First-principles data

r2SCAN, from the optical spectrum run on HfZr₂C₂ (space group C2/c) finished: plasma energy of the free electrons = 3.78 eV